We ran BLYP on tin dioxide (space group P4₂/nmc, #137) and found that its calculated lowest direct bandgap is 0.228 eV. As measured, SnO2 (P42/mnm) has a band gap of 3.5 eV (n-type electrode).

When a two-dimensional structure of bismuth sulfide (+2% in-plane biaxial strain) is calculated with hybrid DFT (HSE06), the calculated lowest direct bandgap is 2.106 eV.

We ran HSE03 on 2H-silver cobalt oxide (space group P6₃/mmc, #194) and found that its calculated lowest direct bandgap is 3.110 eV.

We ran DFT-PBEsol on Ga₆As₃PSb₂ (space group P1, #1) (biaxially strained by +1.5% in the (001) plane) (remark: doubtful: the gap is so narrow that the bands may be crossed or inverted) and found that its calculated lowest direct bandgap is 0.088 eV.

When a sheet of WMoS4 (+1.5% uniaxial strain along a shortest lattice vector, other dimensions held) is calculated with hybrid DFT (HSE06), the calculated lowest direct bandgap is 2.141 eV.

We ran r2SCAN+D3(BJ) on In₄PAs₃ (space group Pmm2, #25) and found that its calculated lowest direct bandgap is 0.323 eV.

We ran revPBE on NbNa₂NO₆ (space group R32, #155) and found that its calculated lowest direct bandgap is 2.123 eV.

When SnMg₄SiO₈ (space group P3m1, #156) is calculated with hybrid DFT (HSE06), the calculated lowest direct bandgap is 4.734 eV.